Calculations on hexagonal PaC (protactinium carbide) (P63/mmc) with DFT-r2SCAN yield a shear modulus of elasticity of 90 GPa and a modulus of elasticity in tension of 233 GPa.
With r2SCAN+rVV10, we obtain for cubic SbBr4 (Fd-3m) a plasma frequency along the a axis of 2.24 eV, an ω_p,b of 2.24 eV, an ω_p (E ∥ c) of 2.24 eV and a ħω_p (largest principal component) of 2.24 eV.
Calculations on monoclinic CuCdPtO4 (P2/m) with r2SCAN+rVV10 yield a largest site-resolved magnetic moment of 0.61 μB, a spontaneous magnetization of 0.00 T and an energy change from FM to the most stable non-FM ordering of -14 meV per magnetic atom.
With Boltzmann equation in PET-MAD, on a structure that the potential relaxed and DFT didn't, we obtain for alpha-aluminium trifluoride (R-3c) (temperature: 300) an average κ_L at 300 K (MLIP, BTE) of 19.81 W/(m K), a lattice contribution to the thermal conductivity at 300 K, maximum over all directions (Boltzmann transport, machine-learnt potential) of 24.75 W/(m K), a κ_L along the lowest-κ direction at 300 K (MLIP, BTE) of 17.34 W/(m K), a lattice thermal conductivity anisotropy ratio κ_max/κ_min at 300 K (BTE, machine-learned potential) of 1.43, a Tr(κ_L)/3 of the isotope-pure crystal at 300 K from the phonon Boltzmann equation with an ML interatomic potential of 19.81 W/(m K) and a mode-averaged relative phonon linewidth ⟨Γ/ω⟩ (MLFF + BTE, 300 K) of 1.09 %. Experimentally, AlF3 (phase not stated) has a thermal conductivity of 0.31 W/(m K) (cross-plane, 0.194-0.544 um film on sapphire).
Calculations on tetragonal Sc5MgRe4 (P4/mmm) with DFT-PBEsol yield a net spin moment of 0.00 Bohr magnetons per atom.
With r2SCAN+rVV10, we obtain for monoclinic Ga2Se5 (C2/m) a net spin moment of 0.00 Bohr magnetons per atom.
With DFT-r2SCAN, we obtain for trigonal CsAu3S2 (P-3m1) a D_calc of 7.26 g/cm^3, an energy above the convex hull of competing phases of -35 meV atom⁻¹ and a cohesive energy per atom of 3.38 eV per atom.
Calculations on tetragonal Pb2GeO6 (P42/mnm) with DFT-r2SCAN yield a D_calc of 8.71 g/cm^3, an energy above the convex hull of competing phases of 62 meV atom⁻¹ and a cohesive energy per atom of 4.15 eV per atom.
With DFT-r2SCAN, we obtain for rhombohedral BAsO3 (R3c) a D_calc of 3.23 g/cm^3, an energy above the convex hull of competing phases of 68 meV atom⁻¹ and a cohesive energy per atom of 5.35 eV per atom.
With r2SCAN, for the best-conducting or the mean polarisation, we obtain for ScCu3Al2 (P-3m1) (remark: above a zero of ε1 at 3.61 eV that is too damped to count) a lowest plasmon energy for the electric field along the most conductive direction or averaged over directions of 15.05 eV.
Calculations on rhombohedral NaWO2 (R-3m) (temperature: 300) with Boltzmann equation in PET-OMat, on a structure that the potential relaxed and DFT didn't yield a MLIP-BTE fraction of phonon thermal conductivity arising from intermode tunneling at 300 K of 1.01 %, a MLIP-BTE ratio of four-phonon to total scattering for heat-conducting modes at T = 300 K of 17.1 %, a κ-weighted median phonon MFP (MLIP, BTE, 300 K) of 32.4 nm, a κ_L along a at 300 K (MLIP, BTE) of 18.58 W/(m K), a lattice thermal conductivity along the b axis at 300 K from the Boltzmann transport equation with a machine-learning potential of 18.58 W/(m K) and a c-axis lattice thermal conductivity at 300 K from the Boltzmann transport equation with a machine-learned potential of 2.65 W/(m K).
Calculations on rhombohedral Ti2Nb2C3Cl2 (R3m) with r2SCAN with the coupling to phonons yield a r2SCAN electronic specific heat coefficient γ, including any spin-orbit correction of 10.03 mJ/(mol K²).
Calculations on trigonal Mg2PbAs2 (P-3m1) (temperature: 300) with DFT-PBEsol yield a PBEsol phonon thermal conductivity in the c direction at 300 K from the Boltzmann transport equation of 1.32 W/(m K).
With DFT-r2SCAN, we obtain for the monoclinic Li5TaO5(1 1 0) surface (C2/m) a γ_surf of 0.81 J m-2.
With r2SCAN+rVV10, we obtain for orthorhombic CoGeTe (Pbca) a formation energy of -0.15 eV per atom.
Calculations on rhombohedral ordered GeTe0.75S0.25 (R-3m) (temperature: 600, bands: hse06, carriers: holes, doping: 19) with strained cells' stresses (r2SCAN+rVV10) yield a longitudinal modulus C_L as entered in AMSET of 53 GPa.
With DFT-r2SCAN, we obtain for the (001) surface of BaSr2Ge3O9 (P-1) a γ_surf of 0.41 J m-2.
Calculations on rhombohedral Zr2B2C (R-3m) with DFT-r2SCAN yield a ρ(300 K) of 7.8 micro-ohm cm.
With r2SCAN+D4, we obtain for orthorhombic Y3N2F2 (Cmcm) a spectral bandwidth of optical hyperbolicity of 0.42 eV, a chroma of 13, a CIELAB L* of 38, a color coordinate a* of 9, a colour coordinate b* of -10 and a plasma energy (minimum over polarisation directions) of 0.99 eV.
Calculations on orthorhombic YBiTe3 (Fddd) with DFT-HSE06 yield a net spin moment of 0.00 Bohr magnetons per atom.
Calculations on the hexagonal YNb3O6(11-22) surface (P6322) with DFT-r2SCAN (remark: may be polar) yield a γ_surf of 1.93 J m-2.
Calculations on triclinic Sm2B4O9 (P-1) with DFT-r2SCAN (remark: 4f levels left out) yield a calculated VBM–CBM gap of 6.06 eV.
With DFT-r2SCAN, we obtain for trigonal KLaSn2Te2O12 (P312) (temperature: 300) a c-axis κ_lat at 300 K from first-principles Boltzmann transport (r²SCAN) of 0.89 W/(m K).
Calculations on orthorhombic RbCuSe4 (P212121) with DD-r2SCANH with spin-orbit coupling yield a DD-r²SCANH E_g(min. direct) − E_g(fundamental) of 0.01 eV.